DFT results

When Sr2GeO4 in P21/c is calculated with PBE0, the Eg^PBE0 is 6.25 eV.

When trigonal In3Tl3TeS2 in P31m, no. 157 is calculated with r2SCAN+rVV10, the magnetization M is 0.0 μB/atom.

We ran r2SCAN on Mg4BeSi10O25 in Cc and found that its magnetization M is 0.0 μB/atom.

We ran r2SCAN+rVV10 on orthorhombic Pb4O3I2 in C222, no. 21 and found that its magnetization M is 0.0 μB/atom.

We ran r2SCAN on trigonal Zn14I2O21 in P-31m, no. 162 and found that its heat of formation is -1.2 eV atom⁻¹.

We ran r2SCAN on CaSmCuCoO6 in Cm and found that its V/N is 11 A^3/atom.

When cubic BiAuNa in F-43m, no. 216 is calculated with r2SCAN, the V/N is 26 A^3/atom.

When tetragonal BiCs3Br6 in P4_2/m, no. 84 is calculated with HSE06, the calculated minimum direct band gap is 4.35 eV and the calculated SOC-corrected band gap is 3.22 eV.

We ran r2SCAN on cubic PdGeS in P2_13, no. 198 and found that its electronic part of the relative permittivity (εel) is 25.07.

As measured, Tl2O (R-3m) has a density of 10.45 g/cm³ and a cohesive energy of 2.69 eV per atom (heats of formation). We ran r2SCAN on trigonal Tl2O in P-3m1, no. 164 and found that its density is 9.81 g/cm^3, its E_compound − E_competing phases is -92 meV per atom and its E_coh is 3.00 eV atom⁻¹.

When orthorhombic CuYBaS3 in Cmcm, no. 63 (temperature: 300) is calculated with Boltzmann equation in r2SCAN+rVV10, the orientation-averaged phonon thermal conductivity at 300 K from r²SCAN Boltzmann transport calculations is 3.07 W m-1 K-1 and the r2SCAN BTE coherent share of κ_lat at 300 K is 4 %.

When Zr(SCN)2S in P-1 is calculated with r2SCAN+rVV10, the density is 2.35 g/cm^3, the E_compound − E_competing phases is 346 meV per atom and the E_coh is 5.41 eV atom⁻¹.